Calculated properties

optB88-vdW//rev-vdW-DF2 predicts that the reaction Mo((CH3)3CN)2(N(CH3)2)2* → Mo(CH3C(CH2)(CH3)N)((CH3)3CN)(N(CH3)2)2* + H* on Mo(110) (remark: this method puts whole depositions too far uphill) has a ΔE_r (each adsorbed species calculated separately) of -0.25 eV.
r2SCAN+rVV10 gives Si substituting for Co at the coincidence interface of B20 CoSi(001) with two sheets of graphene (one antisite atom per 0.77 nm², matched at 4:15 surface cells, rotated by 15°, graphene strained by 0.8% and -3%) (remark: not checked against measurements; an idealized interface, with no sites tried inside the graphene; may not be fully relaxed; the host has moments that may be an artifact; the interface was relaxed in a higher electronic state) an energy change on moving the solute from a substitutional site in bulk CoSi to the most stable segregation site of -2.35 eV.
RPBE gives the Σ29 (520)[001] symmetric tilt grain boundary in bcc Ta (remark: not checked against measurements; the work of separation may be too high; may not be converged) a work of separation, W_sep of 3.28 J/m^2.
HSE06 ΔSCF on r2SCAN+rVV10 geometries predicts that an O atom (in C5H9O2; bonded to H and C; donating an H bond to O) of reacted acetylacetone (enol) (turned into C5H9O2 (with H from the slab, on Si)) on Si(111) surface with each outermost Si atom capped by one H atom (coverage 0.87 per nm²) (remark: other products may be lower) has a binding energy E_b of the oxygen 1s level with respect to the vacuum level of the surface without adsorbates (calibrated to one measured line) of 537.34 eV.
rev-vdW-DF2//r2SCAN+rVV10 predicts that the reaction TiCl4 → TiCl3* + Cl* at a full inhibitor layer of butanethiol (bound by BuSH → C4H9S* + ½ H2; 5.6 per nm²) on clean TiN(100) (1.78 nm² cell) (remark: not checked against measurements; other bonds change too; the inhibitors move aside, over an unknown barrier; the reference layer relaxed to a lower form) has an E(adsorbed products) − E(separated reactants) of 1.18 eV.
scalar-relativistic LDA gives an isolated pair of neutral Y and Pb atoms (lowest electronic state found, relative to the separate atoms) (remark: not checked against measurements) a V(r = 0.8 Å) of 725.1 eV, a V(r = 0.9 Å) of 446.7 eV and a V(r = 1 Å) of 283.4 eV.
HSE06 gives Cl-for-Se substitution in a suspended 2H Janus MoSSe monolayer (remark: such sites, shapes and spins missed their lab check) a μ_spin, net, at charge +1 of 0.0 μB, a separation between the Cl atom and its closest neighbour, Mo, for q = +1 of 2.44 Å, a Bader charge of the Cl atom in charge state +1 of -0.54 e, a μ_spin, net, at charge 0 of 1 μB, a separation between the Cl atom and its closest neighbour, Mo, for q = 0 of 2.47 Å and a Bader charge of the Cl atom in charge state 0 of -0.58 e.
HSE06 + Boltzmann transport with a constant relaxation time gives D022 VNi3 (space group I4/mmm) (r2SCAN structure) (remark: the same calculation in r2SCAN missed its lab check on Hall coefficients for a constant mean free path; a component's sign depends on the scattering that is assumed) an ordinary R_H at 295 K (H ∥ a, low-field limit, negative if electron-like) of 1.30 ×10⁻¹⁰ m³/C, a low-field ordinary Hall coefficient R_H at 295 K for B ∥ c of 3.25 ×10⁻¹⁰ m³/C and a direction-averaged ordinary low-field Hall coefficient R_H at 295 K (negative for electrons) of 1.95 ×10⁻¹⁰ m³/C.
ωB97M-V//ωB97X-D3(BJ) gives gaseous SiHFBrI (name: bromofluoroiodosilane) (remark: not checked against measurements) an AEA of 0.93 eV and an anion VDE of 2.62 eV.
DD-PBE0 gives an O vacancy holding two H in amorphous In-Ga-Zn oxide (In:Ga:Zn = 1:3:6) (remark: a learned potential made the glass; not checked against measurements; a larger cell would probably lower r2SCAN's barrier at some sites) a standard deviation σ over sites of the smallest single-jump barrier from two H on metal atoms to molecular H2 in the 0 charge state of 0.50 eV.
rev-vdW-DF2 predicts that substitutional P on one Si site 0.4 Å below the Si-terminated NbSi2(10-12) surface has a vertical position of P above the clean surface's outermost atoms of -0.42 Å, a deviation of the phosphorus atom from the regular lattice position of 0.05 Å, a distance between P and the closest Si atom of 2.43 Å, a distance between P and the closest Nb atom of 2.59 Å, a net Bader charge of P of -0.93 e and a greatest distance moved by a host atom of 0.07 Å.
r2SCAN predicts that an In atom (bonded to 5 O; 3.47 Å from the defect) (the lower in shift of 2 such) at interstitial H (charge -1; as a hydroxyl; nearest metals Zn at 2.5 Å, In at 2.6 Å, In at 2.6 Å, In at 3.0 Å and In at 3.3 Å) in amorphous indium gallium zinc oxide with an atomic ratio of In:Ga:Zn = 10:1:1 (remark: not checked against measurements; a learned potential made the glass; it may ionize in a larger cell; metals trap two of the electrons, and in HSE06 such forms are almost never as stable as charge +1; without the cell's charged background, about 0.2 eV higher per unit of positive charge; with the core hole its sign may differ) has an initial-state contribution to the In 1s binding energy shift from the average over In atoms in the defect-free film of -0.17 eV and an initial-state In 1s core-level binding energy shift relative to the same atom in the defect-free structure of 0.00 eV.
transition-state theory on r2SCAN+rVV10 (no better than guessing on published processes) gives the initial uptake of AlCl3 after the inhibitor (dimethylamino)trimethylsilane (100 Pa; a full layer wherever it stays) on clean W(110) vs. a-Si3N4, σ(NH2) = 4.3 nm⁻², σ(NH) = 4.3 nm⁻² (precursor at 10 Pa) (remark: this method missed its lab check on sticking probabilities; first steps on ideal surfaces, not a film's selectivity; one patch of a glass that a learned potential made; the slab has a lower form; this approach missed its lab check on selectivity; uptake on Si3N4 may be too high; uptake on W(110) is rough) a log10 of the uptake selectivity for W(110) over Si3N4 (ratio of rates) at 150 °C of 0.0, a log10 of the uptake selectivity for W(110) over Si3N4 (ratio of rates) at 250 °C of 0.0 and a log10 of the uptake selectivity for W(110) over Si3N4 (ratio of rates) at 350 °C of -0.2.
rev-vdW-DF2//r2SCAN+rVV10 predicts that the etch reaction HfF4(s) + 4 Hacac(g) → Hf(acac)4(g) + 4 HF(g) of HfF4 in its bulk form (space group C2/c) (remark: only r2SCAN+rVV10 has a lab check's verdict) has an overall reaction energy per atom removed of 2.33 eV.
B2GP-PLYP-D3(BJ)//ωB97X-D3(BJ) gives dissociative ionization of gaseous YOBr into YO + Br⁺ + 2 e⁻ by electron impact (remark: not checked against measurements) a 0 K thermochemical threshold energy of 15.79 eV.
PBEsol ΔSCF on r2SCAN+rVV10 geometries gives a surface W atom (bonded to 10 W, and to O of the adsorbate; 0.1 Å above the adsorbate-free surface's top heavy atom; one of 2 alike) beside the adsorbed product of the step MoO2Cl2 → MoO2Cl* + Cl* on clean W(110) (coverage 0.88 per nm²) (remark: its lab check passed, but had no case like this; the product may have lower forms) a W 4f7/2 binding energy (referenced to the Fermi level, calibrated to one measured line) of 31.54 eV and a ΔE_B(W 4f7/2) relative to the substrate line of 0.15 eV.
LAK + defect scattering theory gives substitutional N (N_Pt) in the off-centre configuration in platinum dialuminide (PtAl2) (space group Fm-3m, no. 225) (remark: not checked against measurements) a residual resistivity per atomic percent in the dilute limit of 14.0 μΩ cm per at.%.
PBEsol ΔSCF on r2SCAN+rVV10 geometries gives a surface Si atom (bonded to 3 N, and to F of the adsorbate; 2.4 Å below the adsorbate-free surface's top heavy atom) beside reacted NF3 (split into N2 (with N from the slab, with no bond to the surface), 2 × F (on Si) and HF (with H from the slab, with no bond to the surface)) on amorphous Si3N4 (NH2: 4.3 nm⁻², NH: 4.3 nm⁻²) (coverage 0.86 per nm²) (remark: its lab check passed, but had no case like this; one small patch, and a learned potential made the glass; the surface is metastable, as it has a lower form; other products may be lower) a binding energy E_b of the silicon 2p3/2 level with respect to the vacuum level of the surface without adsorbates (calibrated to one measured line) of 105.60 eV and a ΔE_B(Si 2p3/2) relative to the substrate line of 0.49 eV.
r2SCAN gives interstitial titanium (Ti_i) diffusion in ordered Hf0.5Zr0.5O2 (space group Pc, no. 7) (an ordered alloy, path: the lowest for long-range travel along one line, charge +2) (remark: depends on the cell's size; a change of spin could lower the barrier; a rival form or path lies close; the supercell may bias an open shell's anisotropy; not checked against measurements) a lowest principal value of the migration dipole tensor, P_saddle − ⟨P_ground⟩ with the ground state averaged over its orientations (positive when it dilates the lattice) of -12.2 eV, an intermediate principal value of the saddle-point elastic dipole tensor relative to the orientation-averaged ground state (positive = expansive) of 0.4 eV and a largest principal value of the saddle-point elastic dipole tensor relative to the orientationally averaged ground-state dipole tensor (positive for lattice expansion) of 22.5 eV.
PBE0-D3(BJ)//ωB97X-D3(BJ) gives the gas-phase dissociation RhF5 → RhF4 + F (remark: not checked against measurements) a 0 K bond dissociation energy of 1.44 eV.
optB88-vdW//r2SCAN+rVV10 gives the reaction [C2H3O2]* + MoO2Cl2 → Cl* + [C2H3O2]MoO2Cl* at a full inhibitor layer of acetic acid (bound by AcOH → C2H3O2* + ½ H2; 7.6 per nm²) on clean Ru(0001) (1.57 nm² cell) (remark: not checked against measurements) an E(adsorbed products) − E(separated reactants) of 0.35 eV.
LAK on r2SCAN geometries gives an O atom (bonded to 3 In and 1 Zn; 2.71 Å from the defect) at interstitial H (charge -1; as H on metal; nearest metals Zn at 1.6 Å, Zn at 1.7 Å, Zn at 2.9 Å, In at 2.9 Å and Ga at 3.0 Å) in amorphous In-Ga-Zn oxide (In:Ga:Zn = 5:1:3) (remark: such values missed their lab check; a learned potential made the glass; usually not the lowest form at this charge) a ¹⁷O quadrupole coupling C_Q (eQV_zz/h) of -1.30 MHz.
one-shot HSE06 on r2SCAN+rVV10 orbitals and geometries predicts that a free-standing (101) film of 6 cation layers cut from tetragonal (P42/nmc) ZrO2 (indexed on a 3.6 × 3.6 × 5.2 Å cell, bare, doped with 1 Ti for Zr per 45 Å² cell, dopants in the middle layers) (remark: not checked against measurements; the k-mesh can miss a band edge) has an ionization energy of the surface with the higher vacuum level of 7.88 eV, an ionization energy (IE) on the side with the lower vacuum energy of 7.86 eV, an E_vac − E_CBM at the surface with the higher vacuum level of 2.64 eV, an EA (lower-vacuum-level face) of 2.61 eV and a calculated E_gap (counting any surface states) of 5.24 eV.
HSE06 predicts that amorphous Ga-Zn-O (Ga:Zn = 1:5) containing one interstitial O2 molecule (at a site beside a void where it rests at charge 0 as a triplet O2 molecule, with O bonded to no metal, and O bonded to Zn at 2.47 Å) (remark: a learned potential made the glass; not checked against measurements, and a related check on crystals missed; one site in one model; includes a lasting rearrangement of the glass) has an effective U parameter (correlation energy) of -0.14 eV.
transition-state theory on r2SCAN+rVV10 gives the reaction [C2H3O2]* + MoO2Cl2 → Cl* + [C2H3O2]MoO2Cl* at a full inhibitor layer of acetic acid (bound by AcOH → C2H3O2* + ½ H2; 6.8 per nm²), less one molecule per cell, on clean Co(0001) (1.47 nm² cell, gas at 10 Pa) (remark: not checked against measurements; a lower path may exist; from a constrained structure, not a true saddle; the top may be a constrained point on the way into the layer; with estimated vibrations) a log10 of the frequency factor for reaction of the adsorbed molecule in s⁻¹ at 400 °C of 13.0 and a log10 of the rate constant from the adsorbed state in s⁻¹ at 400 °C of 5.2.
r2SCAN with HSE06 band edges gives interstitial ruthenium (Ru_i) in tetragonal germanium dioxide (in the growth that favours it most, with chemical potentials relative to the elements of 0 eV for Ru) (remark: a lower state may be missing; not checked against measurements) a defect formation energy at the valence band maximum (q = +2) of 0.60 eV and an energy of defect formation with the Fermi level at the gap centre of 4.35 eV.
LDA predicts that magnesium- and hafnium-codoped wurtzite AlN, with 25% and 25% of cation sites occupied, respectively (stress-free, one quasi-random Al24Mg12Hf12N48 cell, uniform polarization reversal through the layered hexagonal structure) (remark: the same calculation in r2SCAN+rVV10 missed its lab check; real films switch at far lower fields) has a forward intrinsic coercive field (maximum-slope estimate from the switching path) of 3.6 MV/cm and an E_c (intrinsic, max. path slope, backward) of 4.5 MV/cm.
a mean-field microkinetic model on r2SCAN+rVV10//rev-vdW-DF2 (worse than guessing on published processes) predicts that thermal ALD of Al3Ti on Al-terminated Al3Ti(110) from Ti(N(CH3)2)2Cl2, then Al(CH3)3 (doses: 10 Pa for 2 s then 100 Pa for 10 s, with 5 s purges) (remark: this model missed its lab check; growth from the precursor alone may be false; the model has no sink for the precursor's carbon, so any that stays limits growth; saturation is unsure, as dense layers rebuild the surface; no growth of Al3Ti, with solid TiC favoured; that may be false, as this functional puts deposition too far uphill) has a net number of Al atoms deposited per unit area per cycle at 100 °C of 0.00 atoms/nm² and a net number of Ti atoms deposited per unit area per cycle at 100 °C of 0.00 atoms/nm².
HSE06//r2SCAN+rVV10 predicts that initially clean InP(110) after adsorption of 12.2 Cl atoms per nm² (1.47 nm² cell) (remark: a rebuilt layer, which a real surface needn't reach; r2SCAN+rVV10 missed its lab check on level shifts) has a valence band maximum of the slab's upper half relative to vacuum of -7.42 eV and a lowest unoccupied state in the upper half of the slab, referenced to the vacuum level of -5.51 eV.
LDA gives Ca-doped polar orthorhombic Hf0.5Zr0.5O2 (Pca2₁) with Ca on 3.12% of cation sites and charge-compensating vacancies on 1.56% of O sites ((111) film at -1% biaxial strain, one quasi-random Zr16Hf15CaO63 cell, uniform polarization reversal through the tetragonal structure) (remark: the same calculation in r2SCAN+rVV10 missed its lab check; real films switch at far lower fields) a forward intrinsic coercive field (maximum-slope estimate from the switching path) of 8.8 MV/cm and an E_c (intrinsic, max. path slope, backward) of 9.3 MV/cm.
PBEsol on HSE06 geometries predicts that Mo on Hf's site in monoclinic HfO2 (space group P21/c) (charge 0, spin 1, about C1 symmetry, nucleus: Hf with 7 O at 2.04 to 2.25 Å, 3.41 Å from the atom with the most spin) has a spin density integrated over the atom's Voronoi cell of 0.008 electrons.
r2SCAN+rVV10 gives a C atom (bonded to 2 H, O and C) of intact adsorbed EtOH on bare AlN(10-10) (coverage 1.08 per nm²) (remark: at best metastable, as a reacted form is lower) a C-H bond distance of 1.09 Å, a C-O bond distance of 1.46 Å, a bond distance R(C–C) of 1.51 Å and a height relative to the topmost heavy atom of the surface before adsorption of 2.7 Å.